CuIrI6 (space group C2/m) / r2SCAN+D3(BJ) / mean atomic volume 33 A^3/atom